Calculated properties

We ran PBE on Co3Fe4Ni (space group Im-3m, no. 229) (-4.5% uniaxial strain along [001], other dimensions held) and found that its electronic DOS in a window of about ±0.2 eV centered on the Fermi energy is 1.024 states/eV per atom, its spin polarization P close to the Fermi level is -71.67 %, its max. atomic spin moment m_s is 2.701 Bohr magnetons, its elastic strain energy is 17.04 meV per atom and its uniaxial stress (tension positive) is -11.33 GPa.
We ran PBE on a freestanding sheet of Mo2S5Se3W2 (remark: doubtful) and found that its electron affinity χ is 3.8 eV.
When ordered Si0.5Ge0.5 (space group Pmna, no. 53) (+4.5% shear strain between [100] and [010]) is calculated with PBE, the frequency of the lowest Γ-point optical mode (negative values denote imaginary frequencies) is 71.94 cm^-1.
We ran PBE on KSnF3 (space group Pm-3m) and found that its bulk elastic modulus is 41 GPa.
When a freestanding sheet of INTa is calculated with LDA, the cell parameter a is 3.319 Å, the average distance from each atom to its closest neighbor is 2.317 Å and the separation of the outermost nuclei along the surface normal is 8.087 Å.
When Mg4CdZnO6 (space group P2/m) (at 12 GPa) is calculated with HSE06@PBE, the calculated VBM–CBM gap is 4.5 eV.
When fluorite O2Th (+3.6% shear strain between [001] and [110]) is calculated with r2SCAN, the average distance from each atom to its closest neighbor is 2.392 Å, the minimum first-shell distance around O is 2.392 Å and the maximum first-shell bond length around oxygen is 2.461 Å.
When Al3As2Sb (space group P3m1, no. 156) is calculated with RPBE, the harmonic mean of the directional hole effective masses is 0.235 mₑ.
When Ni2O14Sr5V3 (space group P-3m1, no. 164) is calculated with r2SCAN, the net spin moment is 0.0 μB/atom.
We ran PBE+D3(BJ) on NbWS2Se2 (space group P3m1) (-0.8% biaxial strain in the (0001) plane) and found that its V/N is 19 Å³ per atom.
We ran PBEsol on GeTiO3 (space group P4mm) and found that its V/N is 12 Å³ per atom.
When MnNiY (space group Pnma, no. 62) is calculated with PBE, the enthalpy of formation is -0.2 eV per atom.
When LiNaO6Ta2 (space group Cmmm, no. 65) is calculated with PBEsol, the enthalpy of formation is -2.7 eV per atom.
When a freestanding sheet of PbSe (+4.8% biaxial strain in its plane) is calculated with PBEsol, the electron affinity χ is 3.5 eV.
When ordered Cd0.5Zn0.5Te (space group P3m1, no. 156) is calculated with rSCAN (remark: doubtful: it includes the strain energy of another functional's geometry), the enthalpy of formation is -0.5 eV per atom.
When Al2Pd (space group Fm-3m, no. 225) is calculated with PBE, the elastic constant C44 is 38.01 GPa, the unscreened plasma energy averaged over polarisation directions is 8.260 eV, the bulk resistivity × MFP, directional mean is 7.979 10⁻¹⁶ Ω m², the ν_H is 0.362, the v_L (polycrystal) is 5.521 km s⁻¹ and the polycrystalline shear wave velocity is 2.569 km s⁻¹.
We ran PET-OMAD-S (machine-learned potential) on Ga5NSb4 (space group P4/mmm, no. 123) and found that its enthalpy of formation is 0.3 eV per atom.
When CoCuNb (space group Imma, no. 74) (+2.4% uniaxial strain along [001]) is calculated with PET-OMat-S (machine-learned potential), the elastic strain energy is 3.593 meV per atom and the uniaxial stress (tension positive) is 3.626 GPa.
When GaNaSSe (space group R3m, no. 160) is calculated with PBE+D3(BJ), the electronic DOS in a window of about ±0.2 eV centered on the Fermi energy is 1.069 states/eV per atom and the avg. Fermi velocity v_F is 2.171 10⁵ m/s.
When a freestanding sheet of CdF2 (+3.2% uniaxial strain along a shortest lattice vector) is calculated with PBE, the frequency of the lowest Γ-point optical mode (negative values denote imaginary frequencies) is 218.6 cm^-1.
We ran PBE on spinel MgRh2O4 (space group Fd-3m) (+2% biaxial strain in the (111) plane) and found that its calculated VBM–CBM gap is 1.0 eV.
We ran PBE on a freestanding sheet of MoTaTe4 (+3% biaxial strain in its plane) and found that its electron work function is 5.1 eV.
We ran MACE-MPA-0 (machine-learned potential) on AgAuBa2Sb2 (space group P-6m2, no. 187) and found that its Hill-averaged shear modulus G_H is 25.00 GPa, its Hill-averaged Young's modulus is 61.93 GPa, its elastic constant C11 is 84.69 GPa, its elastic constant C12 is 28.22 GPa, its elastic constant C13 is 22.35 GPa and its elastic constant C33 is 51.70 GPa.
When AgCd4Ga2Ir (space group R3m, no. 160) is calculated with r2SCAN, the electronic DOS in a window of about ±0.2 eV centered on the Fermi energy is 0.376 states/eV per atom.